Computed values

Calculations on TiV2W (Fm-3m) with r²SCAN yield a local magnetic moment on Ti of 0.66 μB, a local magnetic moment on V of 1.05 μB and a local magnetic moment on W of -0.43 μB. With r²SCAN, we obtain for Sc2TiPd9 (#123) an ε2 at 3 eV excluding the intraband (Drude) term of 24 and an ε2 at 5 eV excluding the intraband (Drude) term of 6.8.